DFT results

Within PBE0@PBE, a sheet of ordered SnS0.5Se1.5 (Pm, #6) (1-layer) (remark: doubtful) is found to have an E_vac − E_VBM of 6.97 eV.
The (0001) face of β-Si3N4 (t_film = 5.8 Å) was studied in vdW-DF-C09, where its E_vac − E_VBM equals 6.19 eV.
The (11-20) face of GaAlO3 (R3c, #161) (t_film = 4.9 Å) was studied in vdW-DF, where its E_vac − E_VBM equals 6.91 eV.
The (110) surface of diamond cubic Si (Fd-3m) (13.6 Å film, hydrogen-capped) was studied in SCAN, where its E_vac − E_VBM equals 4.88 eV.
A (110) film of SnPbS2 (approximately 12 Å thick, {100} in cubic notation) was studied in rev-vdW-DF2, where its E_vac − E_VBM equals 4.34 eV.
Within PBE, the (001) face of ordered Ge0.5Si0.5O2 (P21/c, #14) (t_film = 9.4 Å) is found to have an E_vac − E_VBM of 7.13 eV.
The (11-20) surface of MgZnTe2 (R3m) (6.6 Å film) was studied in PBE, where its E_vac − E_VBM equals 5.34 eV.
Within r2SCAN, a sheet of Sn3S3TeSe2 (remark: doubtful) is found to have an E_vac − E_VBM of 6.38 eV.
The (100) face of ScPO4 (I-4, #82) (t_film = 11.4 Å) was studied in r2SCAN, where its E_vac − E_VBM equals 6.74 eV.
Within RPBE, the (11-20) surface of YAlO3 (R-3c) (8.0 Å film) is found to have an E_vac − E_VBM of 6.16 eV.
Within PBE+D3, the (001) face of CsGaS2-mC16 (t_film = 11.0 Å) is found to have an E_vac − E_VBM of 5.23 eV.
Within PBEsol, the (001) surface of Pb3Se2Te (Immm) (19.8 Å film) is found to have an E_vac − E_VBM of 4.43 eV.
O_C in a sheet of C (on 1 of 32 sublattice sites) was studied in PBE, where its E_vac − E_VBM equals 4.00 eV.
A sheet of 4H-SnS2 (P63mc, #186) (2-layer slab) was studied in PBE+D3(BJ), where its E_vac − E_VBM equals 6.72 eV. As measured, SnS2 (P-3m1) has an ionisation energy of 6.44 eV (single crystal, 300 K, slight surface contamination, possible band bending, XPS).
Within PBE, a sheet of GeBi2Te4 is found to have an E_vac − E_VBM of 5.20 eV.
The (010) face of SiO2 (Cc, #9) (t_film = 12.8 Å) was studied in LDA, where its E_vac − E_VBM equals 6.62 eV. As measured, SiO2 (amorphous) has an ionisation energy of 9.4 eV.
Within PBEsol, the (11-20) face of w-BN (P63mc, #186) (t_film = 8.9 Å) is found to have an E_vac − E_VBM of 6.68 eV.
The (10-10) surface of MgZnO2 (R-3m) (4.4 Å film) was studied in PBE, where its E_vac − E_VBM equals 4.16 eV.
Within SCAN, a sheet of 3R-MoSSe (R3m) (2 layers) (remark: doubtful) is found to have an E_vac − E_VBM of 4.64 eV.
A sheet of WSTe was studied in r2SCAN (remark: doubtful), where its E_vac − E_VBM equals 5.88 eV.
The (11-20) face of ordered CdS0.2Se0.8 (R3m, #160) (t_film = 4.3 Å) was studied in RPBE, where its E_vac − E_VBM equals 5.77 eV.
Within HSE06@PBE, the (010) face of ordered Ga0.75In0.25N (Cm, #8) (t_film = 8.3 Å) is found to have an E_vac − E_VBM of 6.39 eV.
Within r2SCAN+D3(BJ)-ATM, the (11-20) face of ordered Ga0.6Al0.4P0.8As0.2 (R3m, #160) (t_film = 7.9 Å) is found to have an E_vac − E_VBM of 5.71 eV.
The (110) face of zinc-blende GaSb (t_film = 4.4 Å) was studied in HSE06, where its E_vac − E_VBM equals 5.27 eV. Experimentally, it has an ionisation energy of 4.79 eV (single crystal, (110) face, 1x1 surface).